- clean (100) face of silicon with p(2×2)-ordered buckled dimers, gain peak (mostly the wag of CH2 bonded to C and N) in the infrared difference spectrum (after less before, reacting groups only, field normal to the surface, 20 cm-1 line width) of the step Hf(NEtMe)4 → Hf(NEtMe)3* + NEtMe*, lateral cell size 1.2 nm²: r²SCAN+rVV10 (remark: not checked against measurements; the product may have lower forms) infrared intensity gained (per cell, as that of one line of the same height) 15 km/mol